Calculated properties

With r²SCAN+rVV10, we obtain for the (01-12) surface plane of bismuth indium sulfide Bi4In2S9 (space group #165) (S-terminated, with 2 S beneath) a γ_surf of 0.41 J/m².

Calculations on the (10-10) surface of Sr3Al2NbO9 (space group P-3m1) (ending in half a plane of O over SrAlO, 2 O and SrNbO) with r2SCAN yield a γ_surf of 1.10 J/m².

Calculations on the (1 0 0) surface plane of titanium copper silicide TiCuSi (space group #62) (Ti-terminated, with Cu beneath) with r2SCAN yield a γ_surf of 2.38 J/m².

With r2SCAN, we obtain for the (001) surface of CaRhSn2 (space group Cmcm) (ending in Sn over CaRh) a γ_surf of 0.96 J/m².

Calculations on the (10-10) surface plane of Zr5Si3N (space group #193) (Si-terminated, with Zr beneath) with r2SCAN yield a γ_surf of 2.03 J/m².

With r2SCAN, we obtain for the (1 1 0) surface plane of PdAsSe (space group #198) (Se-terminated, with Pd2AsSe beneath) a γ_surf of 0.76 J/m².

With r²SCAN+rVV10, we obtain for the (0 0 1) surface plane of SnS2O6F2 (space group #14) (O-terminated, with F beneath) a γ_surf of 0.29 J/m².

Calculations on the (0 0 1) surface plane of CrB-type YGe (YGe-terminated, with YGe beneath) with r2SCAN yield a γ_surf of 1.11 J/m².

Calculations on the (1 0 1) surface plane of C9H7AgBF4N7 (space group #11) (terminated by 2 F, with F, B, 4 H and 4 C beneath) with r²SCAN+rVV10 yield a γ_surf of 0.20 J/m².

Calculations on the (10-11) surface plane of Chevrel-phase TlMo6S8 (terminated by a half layer of Tl, with S beneath) with r2SCAN yield a γ_surf of 0.34 J/m².

Calculations on the (0 0 1) surface plane of C6H2Cl4InN2S4 (space group #63) (terminated by 0.5 Cl (out of S2Cl), with a half layer of InCl2, N, S2Cl0.5 (out of S2Cl), 2 C, C2H2, 2 C and S2Cl beneath) with r²SCAN+rVV10 yield a γ_surf of 0.28 J/m².

With r2SCAN, we obtain for the (010) surface of La2SnO2S3 (space group Pnma) (ending in half a plane of SnS over S) a γ_surf of 0.68 J/m².

With r2SCAN, we obtain for the (0 0 1) surface plane of yttrium tungsten nitride YWN3 (space group #15) (N-terminated, with 2 N beneath) a γ_surf of 1.73 J/m².

Calculations on the (1 1 1) surface plane of L12 NbRh3 (NbRh3-terminated, with NbRh3 beneath) with r2SCAN yield a γ_surf of 2.53 J/m².

With r²SCAN+rVV10, we obtain for the (1 1 0) surface plane of Sr2Ca2As2O (space group #139) (terminated by a half layer of Ca, with Sr2As2O beneath) a γ_surf of 0.93 J/m².

With r2SCAN, we obtain for the (100) surface of LaPd2SbP (space group P4/nmm) (ending in LaPd2SbP over LaPd2SbP) a γ_surf of 0.96 J/m².

With r²SCAN+U, we obtain for the (0 0 1) surface plane of FeNbO4 (ferric niobate) (space group #12) (O-terminated, with O and FeO beneath) a γ_surf of 0.69 J/m².

With r2SCAN, we obtain for the (110) surface of GdH2 (space group Fm-3m) (ending in GdH2 over GdH2) a γ_surf of 1.10 J/m².

Calculations on the (1 1 0) surface plane of MnGa4 intermetallic (space group #229) (terminated by a half layer of Ga, with MnGa2 beneath) with r2SCAN yield a γ_surf of 1.31 J/m².

With r2SCAN, we obtain for the (0 1 1) surface plane of hafnium zirconium nitride Hf2ZrN4 (space group #63) (N-terminated, with N, Hf, N, Zr and Hf beneath) a γ_surf of 1.93 J/m².

With r2SCAN, we obtain for the (0001) surface of Li2Pd (space group P6/mmm) (ending in half a plane of Li over Pd) a γ_surf of 0.98 J/m².

Calculations on the (101) surface of Ca2MnO4 (space group I41/acd) (ending in O over CaO and Mn) with r²SCAN+U yield a γ_surf of 1.35 J/m².

Calculations on the (100) surface of Fe2TeO6 (space group P42/mnm) (ending in 3 O over Fe2Te) with r²SCAN+U yield a γ_surf of 1.23 J/m².

With r²SCAN+rVV10, we obtain for the (0 0 1) surface plane of barium lanthanum gold telluride BaLaAuTe3 (space group #63) (terminated by a half layer of BaAuTe, with Te beneath) a γ_surf of 0.57 J/m².